Computed values

compound	system	method	remark	unrelaxed binding energy of SiCl3 (cost of removal as a neutral unit, all atoms fixed) [eV]
H/Si(111) (initially one H atop each surface Si) with 3.5 × 10¹⁴ cm⁻² of added HCl	recoil ejection of SiCl3 from the surface, kick along the outward normal to the group SiCl3 as a whole, which has 1 Si-Si bond to the surface and whose Si lies 1.10 Å below the highest atom, 1.15 nm² cell at 0 K	DFT (r2SCAN)	this method missed its lab check on differences between elements' cohesive energies	2.79